According to r2SCAN+rVV10, AgCoF$_4$ (Cmmm, no. 65) (remark: not the ground state; doubtful: it includes the strain energy of another functional's geometry) has an enthalpy of formation of -1.85 eV atom⁻¹.

At the DFT (r2SCAN) level, a neutral Hf interstitial in HfZr2 (P6/mmm) (36-atom cell) shows a near-Fermi-level density of states (DOS, window half-width ≈ 0.4 eV) of 0.854 states/eV per atom.

According to DFT (r2SCAN), the (100) surface of TiPt5 (Cmmm) (7.7 Å film) has a nearest-neighbor distance averaged over all atoms of 2.641 angstrom, a geometric slab thickness excluding atomic radii of 5.718 angstrom and a smallest interatomic separation of 2.600 angstrom.

According to DFT (LDA), the neutral Vac$_\text{Cl}$ defect in elpasolite Cs$_2$NaBiCl$_6$ (30-atom cell) has a total spin magnetic moment of the cell of 1 Bohr magnetons and a highest spin moment of any atom of 0.823 Bohr magnetons.

At the hybrid DFT (HSE06) level, a (110) film of TiNb (about 14 Å thick, with Zn for the outermost Nb) shows a calculated E$_g$ of 0.00 eV.

At the hybrid DFT (HSE06) level, Ba3SrTa2O9 (P63/m) shows a calculated largest gap near E$_F$ of 5.674 eV and a calculated highest occupied to lowest unoccupied eigenvalue gap of 5.674 eV.

According to PET-MAD-S 1.6 (machine-learned potential), MgZnGa (C2/m) (remark: without LO-TO splitting) has a highest optical phonon frequency at Γ of 233 cm^-1.

At the DFT (LDA) level, a neutral Zn vacancy in MgCd2ZnO4 (P1) (32-atom cell, from the pure elements) (remark: doubtful: it includes the strain energy of another functional's geometry) shows an E$_{form}$ of 6.58 eV.